We ran r2SCAN+rVV10 on triclinic C$_{16}$H$_{10}$CdN$_{6}$S$_{2}$ (P$\bar{1}$) and found that its average Bader volume of Cd is 15.8 Å³, its average Bader volume of C is 9.9 Å³, its average Bader volume of N is 15.5 Å³, its average Bader volume of H is 5.5 Å³ and its average Bader volume of S is 31.0 Å³.

When orthorhombic Sn$_{4}$SF$_{6}$ (Cmc2$_{1}$) is calculated with r2SCAN+SOC, the energy separation of the spin-split valence bands is 0.00 meV, the CB spin splitting is 100 meV and the k-linear conduction-band spin-splitting coefficient is 0.72 eV Å.

When rhombohedral Y$_{4}$Pt$_{3}$Ag (R$\bar{3}$m) is calculated with r2SCAN meta-GGA, the unscreened Drude ħω_p is 5.10 eV, the smallest principal value of unscreened ħω_p is 4.82 eV, the lowest-energy plasmon is 11.87 eV, the −ε$_{1}$/ε$_{2}$ at 633 nm is 0.48, the solar-weighted absorptance of an optically thick sample is 39 % and the light transmittance τ$_{v}$ of a 10 nm layer is 51 %.

We ran r2SCAN+rVV10 shifted to the HSE06 gap on NpSe2I2 (C2/m) and found that its principal refractive index at 589 nm (15° from b) is 2.32, its index of refraction at 589 nm for light polarized 40° from the c-axis is 2.68 and its refractive index at 589 nm in a direction 23° from the a axis is 2.98.

When rhombohedral Ni$_{3}$RhO$_{6}$ (R$\bar{3}$) is calculated with r2SCAN+U, the magnetic moment at the Ni site is 1.49 μB.

When Mg3RhPt2In3 (P-62m) is calculated with r2SCAN meta-GGA (remark: metallic, and in good metals electrons carry most of the heat), the Pugh's ductility index (B/G) is 3.66, the longitudinal wave speed c$_{L}$ is 3.50 km/s, the v$_{t}$ is 1.57 km/s, the average sound velocity is 1.77 km/s, the θ$_{Debye}$ is 199 K and the κ$_{ph}$,min is 0.53 W/m·K.

We ran r2SCAN meta-GGA on BaSr2TeO6 (P21/c) and found that its Sr quadrupolar coupling constant C$_{Q}$ (absolute value) is 47.3 MHz, its maximum strontium nuclear quadrupole resonance (NQR) frequency is 7.36 MHz, its zz component of the Te electric-field-gradient tensor in its principal axis system is 1.68 ×10²¹ V/m² and its EFG asymmetry (Te) is 0.98.

When Na2PuGeS4 (P2/m) is calculated with r2SCAN meta-GGA, the E$_{form}$ is -1.30 eV/atom.